Simulation summary

Crystal, Space group, Functional, Result, experiment
CdI2-type zirconium diselenide, -, r2SCAN meta-GGA, ρ_calc 5.13 g/cm3; ΔE vs. competing phases -145 meV/atom; crystal binding energy relative to isolated atoms 5.16 eV per atom, "density = 5.47 g/cm³, cohesive energy = 5.09 eV per atom (heats of formation)"
GeMoO2, R-3m, derived from the RPA on formation and cohesion (on r²SCAN's orbitals), RPA formation energy per O atom -2.43 eV, -
Li4(OH)3Br, "P21/m, monoclinic", r2SCAN meta-GGA, compression modulus 22 GPa, -
Ag2B2TeSe3, "C2, monoclinic", HSE06 hybrid DFT, magnetization M 0.00 μB per atom, -